Q: What does OFR2 give for KAg$_2$ (No. 194) (remark: doubtful: it includes the strain energy of another functional's geometry)?
A: The formation energy per atom is 0.04 eV/atom.

Q: What does r²SCAN+rVV10 give for Mo$_2$Mn$_3$Co (No. 166) (remark: doubtful: the reference from which the result counts may be unsound)?
A: The formation energy per atom is 0.18 eV/atom.

Q: What does SOGGA give for CaRh$_2$GaSi (No. 129) (remark: doubtful: it includes the strain energy of another functional's geometry)?
A: The formation energy per atom is -0.86 eV/atom.

Task: estimate the LDA result for HfZrPdS6 (P1) (remark: doubtful: it includes the strain energy of another functional's geometry).
Answer: formation energy per atom -1.19 eV/atom

Q: What does MACE-MPA-0 (machine-learned potential) give for Au$_4$In$_3$Sb$_3$ (No. 156)?
A: The formation energy per atom is -0.13 eV/atom.

Task: estimate the r²SCAN result for In$_3$GaTeSe$_2$S (No. 6) (remark: doubtful: it includes the strain energy of another functional's geometry).
Answer: formation energy per atom -0.63 eV/atom

Q: What does r²SCAN give for PtAu (No. 65)?
A: The formation energy per atom is 0.03 eV/atom.

Task: estimate the GGA-PBEsol result for LaNiN (No. 131).
Answer: formation energy per atom -0.92 eV/atom

Q: What does HSE06 give for Y$_2$RhAl$_8$ (No. 123)?
A: The formation energy per atom is -0.65 eV/atom.

Task: estimate the HSE06 result for YPdGe2 (P21/m) (remark: doubtful: it includes the strain energy of another functional's geometry).
Answer: formation energy per atom -0.85 eV/atom

Q: What does SCAN+rVV10 give for MgZr$_3$Sc$_3$Sn (No. 6)?
A: The formation energy per atom is -0.21 eV/atom.

Q: What does rVV10 give for TiVPtSe6 (Cm)?
A: The formation energy per atom is -0.65 eV/atom.

Q: What does LDA give for MnS6F2 (C2/m) (remark: not the ground state; doubtful: it includes the strain energy of another functional's geometry)?
A: The formation energy per atom is -0.63 eV/atom.

Task: estimate the vdW-DF3-opt2 result for Ti2PS2 (R-3m).
Answer: formation energy per atom -1.37 eV/atom

Q: What does MS1 give for KAuCl2 (P63/mmc) (remark: doubtful: it includes the strain energy of another functional's geometry)?
A: The formation energy per atom is -1.13 eV/atom.

Q: What does r²SCAN+rVV10 give for Sc$_3$Ti$_5$N$_8$ (No. 166) (remark: doubtful: it includes the strain energy of another functional's geometry)?
A: The formation energy per atom is -2.14 eV/atom.

Task: estimate the PET-OMat-S (machine-learned potential) result for Tl$_2$MnBr$_4$Cl$_2$ (No. 139).
Answer: formation energy per atom -0.99 eV/atom

Q: What does r²SCAN+rVV10 give for K$_2$Mg$_2$Si$_2$O$_7$ (No. 162)?
A: The formation energy per atom is -2.88 eV/atom.

Q: What does r²SCAN give for Ti$_3$Ni$_5$ (No. 38) (remark: doubtful: it includes the strain energy of another functional's geometry)?
A: The formation energy per atom is -0.34 eV/atom.

Task: estimate the GGA-PBEsol result for CsLiTiF$_6$ (No. 149).
Answer: formation energy per atom -3.29 eV/atom

Q: What does GGA-PBEsol give for Zn8N4H3F (C222) (remark: doubtful: it relaxed to a cell whose proportions differ from the given one's by over 8%)?
A: The formation energy per atom is -0.09 eV/atom.

Q: What does GGA-PBEsol give for LaYNiCu (Amm2)?
A: The formation energy per atom is -0.26 eV/atom.

Task: estimate the HSE06+D3(BJ) result for InGaSe$_3$ (No. 11) (remark: doubtful: it includes the strain energy of another functional's geometry).
Answer: formation energy per atom -0.53 eV/atom

Q: What does optPBE-vdW give for La$_4$SiP$_2$Se (No. 2) (remark: doubtful: it includes the strain energy of another functional's geometry)?
A: The formation energy per atom is -1.51 eV/atom.